Calculated properties

reaction Rh(acac)(cod)* → Rh(CH3C(O)CHC(CH2)O)(cod)* + H* on Rh(211) precovered with 5.6 Al per nm², 1.78 nm² cell, acac: acetylacetonate, cod: 1,5-cyclooctadiene by harmonic transition-state theory on r2SCAN+rVV10//rev-vdW-DF2 (remark: the same calculation in rev-vdW-DF2 missed its lab check on clean surfaces' barriers; the slab's lower magnetic state isn't used; may be too fast, as any rise to the separated fragments isn't counted) → log10 of the reactive sticking probability at 300 °C 0.0